Simulation summary

hafnium germanate (HfGeO4) (C2/m)
functional: GW (G0W0 from HSE06)
lowest photon energy hν with α ≥ 10 μm⁻¹: 7.349 eV
reflectance R at λ = 589 nm: 8.231 %
refractive index at 589 nm: 1.805
optical constant k at λ = 589 nm: 0.000
refractive index at 193 nm: 2.091
optical constant k at λ = 193 nm: 0.001

CdHg3MgSe5 (Imm2), under an applied pressure of 4.5 GPa
functional: r2SCAN+D4
lowest photon energy hν with α ≥ 10 μm⁻¹: 2.165 eV
reflectance R at λ = 589 nm: 26.03 %
refractive index at 589 nm: 3.015
optical constant k at λ = 193 nm: 1.636

Ba3ZnSe4 (R-3c)
functional: GW (G0W0 from HSE06)
lowest photon energy hν with α ≥ 10 μm⁻¹: 3.885 eV
reflectance R at λ = 589 nm: 15.34 %
refractive index at 589 nm: 2.288
optical constant k at λ = 589 nm: 0.000
refractive index at 193 nm: 2.796
optical constant k at λ = 193 nm: 1.493

ZnPbHg6Se8 (Pm)
functional: r²SCAN
lowest photon energy hν with α ≥ 10 μm⁻¹: 1.726 eV
reflectance R at λ = 589 nm: 30.42 %
refractive index at 589 nm: 3.218
optical constant k at λ = 589 nm: 0.841
refractive index at 193 nm: 1.996
optical constant k at λ = 193 nm: 1.636

Pb3MoO6 (C2/m)
functional: PBEsol
lowest photon energy hν with α ≥ 10 μm⁻¹: 1.930 eV
reflectance R at λ = 589 nm: 36.43 %
refractive index at 589 nm: 3.858
optical constant k at λ = 589 nm: 0.822
refractive index at 193 nm: 1.998
optical constant k at λ = 193 nm: 1.455

Ca2OsBiO6 (R-3), (0001)-plane biaxial strain: -3%
functional: r²SCAN
lowest photon energy hν with α ≥ 10 μm⁻¹: 1.775 eV
reflectance R at λ = 589 nm: 21.41 %
refractive index at 589 nm: 2.525
optical constant k at λ = 589 nm: 0.652
refractive index at 193 nm: 1.940
optical constant k at λ = 193 nm: 1.253

carbon dioxide (CO2) (P4_2/mnm)
functional: LAK
lowest photon energy hν with α ≥ 10 μm⁻¹: 8.799 eV
reflectance R at λ = 589 nm: 3.964 %
refractive index at 589 nm: 1.497
optical constant k at λ = 589 nm: 0.000
refractive index at 193 nm: 1.688
optical constant k at λ = 193 nm: 0.000
measured: CO2 (solid, Pa-3): refractive index = 1.41 (at 589 nm)

W2AlInO8 (Cm)
functional: optB88-vdW
lowest photon energy hν with α ≥ 10 μm⁻¹: 2.904 eV
reflectance R at λ = 589 nm: 23.78 %
refractive index at 589 nm: 2.898
optical constant k at λ = 589 nm: 0.117
refractive index at 193 nm: 1.828
optical constant k at λ = 193 nm: 0.802

Ba3As2S8 (P-3m1)
functional: r²SCAN
lowest photon energy hν with α ≥ 10 μm⁻¹: 3.392 eV
reflectance R at λ = 589 nm: 19.13 %
refractive index at 589 nm: 2.554
optical constant k at λ = 589 nm: 0.049
refractive index at 193 nm: 2.364
optical constant k at λ = 193 nm: 1.725

AuGaSe2 (P4_2/m)
functional: LDA
remark: doubtful: it relaxed to a cell whose proportions differ from the given one's by over 8%
lowest photon energy hν with α ≥ 10 μm⁻¹: 2.573 eV
reflectance R at λ = 589 nm: 28.16 %
refractive index at 589 nm: 3.262
optical constant k at λ = 589 nm: 0.003
refractive index at 193 nm: 1.804
optical constant k at λ = 193 nm: 2.339

CsAgCdS2 (I-4m2)
functional: GW (G0W0 from r2SCAN)
lowest photon energy hν with α ≥ 10 μm⁻¹: 3.401 eV
reflectance R at λ = 589 nm: 16.86 %
refractive index at 589 nm: 2.393
optical constant k at λ = 589 nm: 0.003
refractive index at 193 nm: 2.421
optical constant k at λ = 193 nm: 1.098

MgLi2SiS4 (P1)
functional: PBEsol
lowest photon energy hν with α ≥ 10 μm⁻¹: 3.766 eV
reflectance R at λ = 589 nm: 16.68 %
refractive index at 589 nm: 2.381
optical constant k at λ = 589 nm: 0.000
refractive index at 193 nm: 2.426
optical constant k at λ = 193 nm: 1.596

YScC3N6 (Cm)
functional: LAK
lowest photon energy hν with α ≥ 10 μm⁻¹: 3.564 eV
reflectance R at λ = 589 nm: 16.27 %
refractive index at 589 nm: 2.352
optical constant k at λ = 589 nm: 0.000
refractive index at 193 nm: 1.868
optical constant k at λ = 193 nm: 1.048

Ga4AlP5 (I-4m2), under an applied pressure of 6 GPa
functional: TASK
lowest photon energy hν with α ≥ 10 μm⁻¹: 3.975 eV
reflectance R at λ = 589 nm: 24.19 %
refractive index at 589 nm: 2.936
optical constant k at λ = 589 nm: 0.000
optical constant k at λ = 193 nm: 3.077

Mg2Hg2Se3S (Pm)
functional: HSE06
lowest photon energy hν with α ≥ 10 μm⁻¹: 2.795 eV
reflectance R at λ = 589 nm: 20.68 %
refractive index at 589 nm: 2.636
optical constant k at λ = 589 nm: 0.270
refractive index at 193 nm: 2.523
optical constant k at λ = 193 nm: 1.256

barium zirconium oxide (BaZrO3) (I4/mcm)
functional: r²SCAN
lowest photon energy hν with α ≥ 10 μm⁻¹: 4.606 eV
reflectance R at λ = 589 nm: 13.62 %
refractive index at 589 nm: 2.170
optical constant k at λ = 589 nm: 0.000
refractive index at 193 nm: 2.627
optical constant k at λ = 193 nm: 0.974

Al5P2As3 (I-4m2)
functional: HLE17
lowest photon energy hν with α ≥ 10 μm⁻¹: 3.548 eV
reflectance R at λ = 589 nm: 23.59 %
refractive index at 589 nm: 2.889
optical constant k at λ = 589 nm: 0.000
refractive index at 193 nm: 1.819
optical constant k at λ = 193 nm: 2.795

strontium metaniobate (SrNb2O6) (P-31m)
functional: r²SCAN
lowest photon energy hν with α ≥ 10 μm⁻¹: 4.361 eV
reflectance R at λ = 589 nm: 14.10 %
refractive index at 589 nm: 2.202
optical constant k at λ = 589 nm: 0.000
refractive index at 193 nm: 1.691
optical constant k at λ = 193 nm: 1.099

HIrS2 (Pmn2_1)
functional: GW (G0W0 from r2SCAN)
lowest photon energy hν with α ≥ 10 μm⁻¹: 2.018 eV
refractive index at 193 nm: 2.051
optical constant k at λ = 193 nm: 1.239

SnTe (P63/mmc), started as wurtzite
functional: r²SCAN
lowest photon energy hν with α ≥ 10 μm⁻¹: 0.890 eV
reflectance R at λ = 589 nm: 46.03 %
refractive index at 589 nm: 3.307
optical constant k at λ = 589 nm: 2.441
refractive index at 193 nm: 0.989
optical constant k at λ = 193 nm: 1.511
measured: SnTe (rock salt, Fm-3m): refractive index = 6.5 (300 K)

wurtzite-stannite copper zinc silicon selenide, under an applied pressure of 1.5 GPa
functional: HSE12
lowest photon energy hν with α ≥ 10 μm⁻¹: 3.591 eV
reflectance R at λ = 589 nm: 22.29 %
refractive index at 589 nm: 2.789
optical constant k at λ = 589 nm: 0.001
refractive index at 193 nm: 2.665
optical constant k at λ = 193 nm: 1.502

CsCl-type strontium monotelluride
functional: TPSS
lowest photon energy hν with α ≥ 10 μm⁻¹: 1.928 eV
reflectance R at λ = 589 nm: 30.14 %
refractive index at 589 nm: 3.305
optical constant k at λ = 589 nm: 0.626
refractive index at 193 nm: 1.280
optical constant k at λ = 193 nm: 2.324
measured: SrTe (Fm-3m): refractive index = 2.408 (at 589 nm)

4H-stannic sulfide (P6_3mc), +2% [11-20] uniaxial strain
functional: HSE06+D3
lowest photon energy hν with α ≥ 10 μm⁻¹: 3.623 eV
reflectance R at λ = 589 nm: 20.53 %
refractive index at 589 nm: 2.657
optical constant k at λ = 589 nm: 0.000
refractive index at 193 nm: 2.828
optical constant k at λ = 193 nm: 1.994
measured: unstrained SnS2 (P-3m1): refractive index = 2.16 (along c)

Sc3InO6 (R3)
functional: r²SCAN
lowest photon energy hν with α ≥ 10 μm⁻¹: 5.062 eV
reflectance R at λ = 589 nm: 12.90 %
refractive index at 589 nm: 2.121
optical constant k at λ = 589 nm: 0.000
refractive index at 193 nm: 2.533
optical constant k at λ = 193 nm: 1.212

Sn3P4 (P-43m), (111)-plane biaxial strain: +1.6%
functional: LDA
lowest photon energy hν with α ≥ 10 μm⁻¹: 1.415 eV
reflectance R at λ = 589 nm: 48.47 %
refractive index at 589 nm: 4.714
optical constant k at λ = 589 nm: 1.985
refractive index at 193 nm: 0.930
optical constant k at λ = 193 nm: 2.442

Pb3Be3S2Se4 (Cm), -0.75% [010] uniaxial strain
functional: PBEsol
lowest photon energy hν with α ≥ 10 μm⁻¹: 1.798 eV
reflectance R at λ = 589 nm: 33.57 %
refractive index at 589 nm: 3.634
optical constant k at λ = 589 nm: 0.639
refractive index at 193 nm: 1.658
optical constant k at λ = 193 nm: 2.071

Mg4ZnSe5 (R-3m)
functional: MN15
lowest photon energy hν with α ≥ 10 μm⁻¹: 5.383 eV
reflectance R at λ = 589 nm: 16.16 %
refractive index at 589 nm: 2.344
optical constant k at λ = 589 nm: 0.000
refractive index at 193 nm: 3.315
optical constant k at λ = 193 nm: 0.730

YAlO2S (P4mm), (001)-plane biaxial strain: -1.2%
functional: r²SCAN
lowest photon energy hν with α ≥ 10 μm⁻¹: 4.878 eV
reflectance R at λ = 589 nm: 13.61 %
refractive index at 589 nm: 2.169
optical constant k at λ = 589 nm: 0.000
refractive index at 193 nm: 2.769
optical constant k at λ = 193 nm: 1.215

Cs2TlPO4 (Imm2)
functional: QSGW
lowest photon energy hν with α ≥ 10 μm⁻¹: 6.981 eV
reflectance R at λ = 589 nm: 6.312 %
refractive index at 589 nm: 1.671
optical constant k at λ = 589 nm: 0.000
refractive index at 193 nm: 1.953
optical constant k at λ = 193 nm: 0.000

InGa2AlSb4 (Aem2)
functional: PBEsol
lowest photon energy hν with α ≥ 10 μm⁻¹: 1.370 eV
reflectance R at λ = 589 nm: 45.43 %
refractive index at 589 nm: 4.210
optical constant k at λ = 589 nm: 1.928
refractive index at 193 nm: 0.714
optical constant k at λ = 193 nm: 2.105

Sr4CaSnS6 (C2/m)
functional: HSE06
lowest photon energy hν with α ≥ 10 μm⁻¹: 3.719 eV
reflectance R at λ = 589 nm: 17.27 %
refractive index at 589 nm: 2.422
optical constant k at λ = 589 nm: 0.000
refractive index at 193 nm: 1.668
optical constant k at λ = 193 nm: 1.271

InAl4As4Sb (I-4m2)
functional: HSE06
lowest photon energy hν with α ≥ 10 μm⁻¹: 2.776 eV
reflectance R at λ = 589 nm: 29.70 %
refractive index at 589 nm: 3.393
optical constant k at λ = 589 nm: 0.091
refractive index at 193 nm: 1.549
optical constant k at λ = 193 nm: 2.829